Calculated properties

## gaseous C6H5Cl, name: chlorobenzene
ωB97X-D3(BJ) results
C-Cl bond length: 1.735 Å
C-C bond length: 1.387 Å
C-H bond length: 1.083 Å

## gaseous CCl3O⁻, singlet, anion of: trichloromethoxy radical
ωB97X-D3(BJ) results
C-Cl bond length: 1.914 Å
C-O distance: 1.196 Å